Calculated properties

gas-phase dissociative electron attachment e⁻ + PtMe3(NH2) → PtMe2(NH2) + CH3⁻ / PBE0-D3(BJ)//ωB97X-D3(BJ) (remark: not checked against measurements) / thermodynamic energy threshold E_thr at 0 K: 2.00 eV
4H-SiC, Os_Si, 4H polytype, charge -1, spin 1/2, on the hexagonal site of Si, about Cs symmetry, nucleus: C with 3 Si at 1.83 to 1.84 Å and 1 Os at 2.06 Å, 2.06 Å from the atom with the most spin / r2SCAN on HSE06 geometries / atomic spin population (Voronoi partitioning): 0.061 electrons
Aurivillius-phase SrBi2Ta2O9 (Cmc21), B_Ta / r2SCAN (remark: this charge state isn't settled) / B–O nearest-neighbour bond length for charge +3: 1.39 Å / off-center displacement of B (charge state +3): 1.20 Å / B–O nearest-neighbour bond length for charge +2: 1.41 Å / off-center displacement of B (charge state +2): 1.08 Å / B–O nearest-neighbour bond length for charge +1: 1.46 Å / off-center displacement of B (charge state +1): 0.95 Å
Ga2O3 in the amorphous state, Ga atom (neighbours O at 1.86, 1.86 and 1.87 Å; H at 1.56 Å; nearest metal Ga at 2.96 Å; 1.56 Å from the defect) at an O vacancy holding one H (charge +1; as H on metal; the missing O was bonded to 3 Ga; nearest metals Ga at 1.9 Å, Ga at 2.2 Å, Ga at 2.2 Å, Ga at 3.2 Å and Ga at 3.4 Å) / r2SCAN (remark: such values missed their lab check; a learned potential made the glass) / C_Q (e²qQ/h) of ⁷¹Ga: 33.1 MHz / EFG asymmetry parameter η: 0.55
zinc cluster of 5 atoms on Ru(0001) precovered with a complete H layer in fcc threefold hollows, lowest form found, unreacted with the surface / r2SCAN+rVV10 (remark: this method missed its lab check; a larger cell may hold a lower, longer shape) / cluster binding energy per atom vs. separated adatoms on the surface (positive = bound): 0.54 eV / reaction energy for cluster(N) → cluster(N−1) + isolated adatom, all adsorbed: 0.69 eV / formation energy per metal atom (reference: bulk metal): 0.44 eV / per-atom atomisation energy of the adsorbed cluster into gas-phase atoms, leaving the clean slab: 1.25 eV / fragmentation energy, N → 3 + 2 atoms, both fragments adsorbed: 0.60 eV
Ti3SiC2 (P63/mmc), O_i diffusion, at rest O takes a site of C and pushes that atom out, in the fastest direction, within the (001) plane / RPBE + harmonic transition-state theory on rescaled r2SCAN geometries and vibrations (remark: not checked against measurements; the lowest interstitial has a host atom off its site, which may take a high barrier to reach; most of the impurity would be trapped at vacancies, so a measured diffusivity would be lower; reaching this path from the most stable site may cost more) / log₁₀ D (D in m²/s) at 100 °C: -21.1 / log₁₀ D (D in m²/s) at 400 °C: -14.6 / log₁₀ D (D in m²/s) at 800 °C: -11.6 / apparent activation energy of the diffusion coefficient at 400 °C: 1.07 eV / base-10 logarithm of the Arrhenius prefactor for diffusion in m²/s at 400 °C: -6.6
reaction Mo(C2H5)Cp2Cl* → Mo(C2H4)Cp2Cl* + H* on Mo(110) / rev-vdW-DF2 (remark: the barrier may be far too high, as the path may not begin at the reactant's lowest pose) / breaking C-H bond distance at the TS: 1.48 Å / rigid-slab imaginary frequency at the first-order saddle point, given as a positive number: 716 cm⁻¹ / net adsorbate charge at the transition state from Bader analysis: -2.90 e / E_ZPE(TS) − E_ZPE(IS): -0.15 eV
amorphous oxide of In and Ga in the atomic ratio 1:2, In atom (with a share of the trapped electrons; neighbours O at 2.11, 2.23, 2.27 and 2.30 Å; nearest metal In at 2.82 Å; 4.13 Å from the defect) at interstitial H (charge -1; as a hydroxyl; nearest metals Ga at 2.5 Å, Ga at 2.6 Å, In at 2.7 Å, In at 3.2 Å and Ga at 3.2 Å) / r2SCAN ΔSCF (remark: not checked against measurements; a learned potential made the glass; metals trap two of the electrons, and in HSE06 such forms are almost never as stable as charge +1; without the cell's charged background, about 0.2 eV higher per unit of positive charge) / indium 3d core-level binding energy minus its mean value in the film without defects: -0.38 eV
B1 PbSe, Ag_i / r2SCAN+rVV10 / Bader charge of the Ag atom in charge state +1: 0.22 e
bare α-quartz SiO2(0001), closed by siloxane bridges, etch step (*O)2SiF2 + HF(g) + NH3(g) → (*O)SiF3 + *OH + NH3(g) (HF breaking the Si-O back bond, with NH3 as the proton's relay; once the site has reacted with 2 HF), 1.44 nm² cell / HSE06-D3(BJ)//r2SCAN+rVV10 with a CCSD(T) cluster correction (remark: r2SCAN+rVV10 missed its lab check on barriers; a barrierless path may exist; a better way to the gas may need less; a higher saddle may lie on the way; the saddle covers only a later part of the step) / effective activation energy Ea,eff (largest rise from any state to any subsequent state, desorption included): 0.91 eV
HfN (Fm-3m), in tension along [110], other stresses relaxed / r2SCAN (remark: past the first instability in r2SCAN) / σ_true (tension, ε = 35%): 47.9 GPa / σ_true (tension, ε = 37.5%): 47.8 GPa / σ_true (tension, ε = 40%): 47.5 GPa / σ_true (tension, ε = 42.5%): 47.0 GPa / σ_true (tension, ε = 45%): 46.0 GPa
InMe3 adsorbed on fluorinated rutile GeO2(110), with 5.6 terminal F and 5.6 bridging F per nm², coverage 0.93 per nm², intact / r2SCAN+rVV10 (remark: not checked against measurements; partly dissociated, with a bond stretched by over 18%; the gap nearly closes, so it's sensitive to the cell and method; depends on the slab's thickness; at best metastable, as a reacted form is lower in r2SCAN+rVV10) / energy of adsorption, negative when adsorption is favorable: -0.84 eV
SiH3SiH2_ad on the Si termination of tetragonal MoSi2(112) already bearing O adatoms at an areal density of 7.3 nm⁻², 1.24 nm² cell / rev-vdW-DF2 (remark: this method missed its lab check on clean surfaces; the surface itself rearranges; the layer rearranges into a lower form than its reference; may include a further rebuilding of the surface) / formation energy ΔEf with respect to gaseous SiH4 and H2: -0.87 eV / change in E_ads with respect to the pristine surface (positive = less strongly bound): 0.04 eV
single Ga adatom on clean AlN(10-10) / r2SCAN+rVV10 / nearest-neighbour distance to N at the saddle point for the most facile hop: 2.35 Å / adatom z coordinate at the saddle point of the easiest hop, with the clean surface's topmost atom at z = 0: 1.82 Å / atoms-in-molecules (AIM) charge at the saddle point of the minimum-barrier hop: 0.23 e / magnitude of the adatom's Hirshfeld spin moment at the transition state of the lowest-barrier hop: 0.36 μ_B
gas-phase dissociative electron attachment e⁻ + Y(OEt)3 → Y(OEt)2 + OEt⁻ / PBE0-D3(BJ)//ωB97X-D3(BJ) (remark: not checked against measurements) / thermodynamic energy threshold E_thr at 0 K: 2.98 eV
SiH2I2* dissociating to SiH2I* + I* on Co/Si-terminated CoSi(100) at 0.6 iPr-dad/nm², 1.56 nm² cell, iPr-dad: 1,4-diisopropyl-1,4-diazabutadiene / optB88-vdW//rev-vdW-DF2 (remark: not checked against measurements; an adsorbed state may be short-lived; it may split as it lands) / reaction energy relative to isolated adsorbed species, without coadsorbate interactions: -0.60 eV